When Hf4Al3 [P6/mmm, hexagonal] is calculated with r²SCAN, the bandwidth of hyperbolic dispersion is 0.00 eV and the average interband ε₂ between 800 and 2500 nm is 44.